Simulation summary

crystal; system; theory; remark; electric quadrupole interaction constant C_Q(⁶⁷Zn) [MHz]; asymmetry parameter of the nuclear quadrupole interaction
amorphous InGaZnO4; "Zn atom (bonded to 3 O; to 4 O without the defect; 1.96 Å from the defect) at an O vacancy (charge 0; the missing O was bonded to 2 In, 1 Ga and 1 Zn; nearest metals In at 1.9 Å, Zn at 2.0 Å, Ga at 2.0 Å, In at 2.1 Å and Zn at 3.3 Å)"; r2SCAN meta-GGA; "such values missed their lab check; a learned potential made the glass"; 29.5; 0.39